First-principles data

HoWB4 in Pbam was studied in r2SCAN meta-GGA, where its vibrational free energy at 50 K equals 87 meV per atom, its vibrational free energy at 100 K equals 86 meV per atom, its vibrational free energy at 200 K equals 79 meV per atom, its vibrational free energy at 298 K equals 66 meV per atom, its vibrational free energy at 600 K equals -4 meV per atom and its vibrational free energy at 1000 K equals -149 meV per atom.
half-Heusler HfIrSb was studied in r2SCAN meta-GGA, where its vibrational free energy at 50 K equals 26 meV per atom, its vibrational free energy at 100 K equals 22 meV per atom, its vibrational free energy at 200 K equals 2 meV per atom, its vibrational free energy at 298 K equals -30 meV per atom, its vibrational free energy at 600 K equals -172 meV per atom and its vibrational free energy at 1000 K equals -419 meV per atom.
GeO$_{6}$Sc$_{2}$Zn in R3 was studied in r2SCAN meta-GGA, where its vibrational free energy at 50 K equals 69 meV per atom, its vibrational free energy at 100 K equals 68 meV per atom, its vibrational free energy at 200 K equals 60 meV per atom, its vibrational free energy at 298 K equals 46 meV per atom, its vibrational free energy at 600 K equals -34 meV per atom and its vibrational free energy at 1000 K equals -195 meV per atom.
Within r2SCAN+rVV10, In$_{2}$SiTe in I$\bar{4}$2d is found to have a vibrational free energy at 50 K of 27 meV per atom, a vibrational free energy at 100 K of 21 meV per atom, a vibrational free energy at 200 K of -5 meV per atom, a vibrational free energy at 298 K of -41 meV per atom, a vibrational free energy at 600 K of -194 meV per atom and a vibrational free energy at 1000 K of -458 meV per atom.
Within r2SCAN+rVV10, sodium amidoborane in Pbca is found to have a vibrational free energy at 50 K of 202 meV per atom, a vibrational free energy at 100 K of 201 meV per atom, a vibrational free energy at 200 K of 195 meV per atom, a vibrational free energy at 298 K of 184 meV per atom, a vibrational free energy at 600 K of 131 meV per atom and a vibrational free energy at 1000 K of 22 meV per atom.
Within r2SCAN meta-GGA, L12 Rh$_{3}$Ta is found to have a vibrational free energy at 50 K of 31 meV per atom, a vibrational free energy at 100 K of 28 meV per atom, a vibrational free energy at 200 K of 10 meV per atom, a vibrational free energy at 298 K of -18 meV per atom, a vibrational free energy at 600 K of -148 meV per atom and a vibrational free energy at 1000 K of -381 meV per atom.
Within r2SCAN meta-GGA, F$_{6}$Ga$_{3}$O$_{6}$RbSe$_{2}$ in P6$_{3}$mc is found to have a vibrational free energy at 50 K of 61 meV per atom, a vibrational free energy at 100 K of 58 meV per atom, a vibrational free energy at 200 K of 46 meV per atom, a vibrational free energy at 298 K of 26 meV per atom, a vibrational free energy at 600 K of -73 meV per atom and a vibrational free energy at 1000 K of -260 meV per atom.
Mo$_{2}$Se$_{3}$Te in P3m1 was studied in r2SCAN+rVV10, where its vibrational free energy at 50 K equals 35 meV per atom, its vibrational free energy at 100 K equals 32 meV per atom, its vibrational free energy at 200 K equals 16 meV per atom, its vibrational free energy at 298 K equals -11 meV per atom, its vibrational free energy at 600 K equals -135 meV per atom and its vibrational free energy at 1000 K equals -358 meV per atom.
Within r2SCAN meta-GGA, NOSe$_{2}$Y$_{3}$ in C2/m is found to have a vibrational free energy at 50 K of 44 meV per atom, a vibrational free energy at 100 K of 41 meV per atom, a vibrational free energy at 200 K of 26 meV per atom, a vibrational free energy at 298 K of 2 meV per atom, a vibrational free energy at 600 K of -114 meV per atom and a vibrational free energy at 1000 K of -325 meV per atom.
Mg6In2N in Fm-3m was studied in r2SCAN meta-GGA, where its vibrational free energy at 50 K equals 38 meV per atom, its vibrational free energy at 100 K equals 35 meV per atom, its vibrational free energy at 200 K equals 18 meV per atom, its vibrational free energy at 298 K equals -8 meV per atom, its vibrational free energy at 600 K equals -130 meV per atom and its vibrational free energy at 1000 K equals -351 meV per atom.
Within r2SCAN+rVV10, rhombohedral tetracesium lead hexabromide is found to have a vibrational free energy at 50 K of 10 meV per atom, a vibrational free energy at 100 K of -2 meV per atom, a vibrational free energy at 200 K of -42 meV per atom, a vibrational free energy at 298 K of -93 meV per atom, a vibrational free energy at 600 K of -297 meV per atom and a vibrational free energy at 1000 K of -628 meV per atom.
Ba3Ge2B6O16 in P-1 was studied in r2SCAN meta-GGA, where its vibrational free energy at 50 K equals 99 meV per atom, its vibrational free energy at 100 K equals 97 meV per atom, its vibrational free energy at 200 K equals 89 meV per atom, its vibrational free energy at 298 K equals 76 meV per atom, its vibrational free energy at 600 K equals 4 meV per atom and its vibrational free energy at 1000 K equals -140 meV per atom.